Simulation summary

gamma-Nb4N3 (space group I4/mmm); r2SCAN; volume: 12 Å³/atom
ThZnAsN (space group Cmc2_1); HSE06+D3; volume: 19 Å³/atom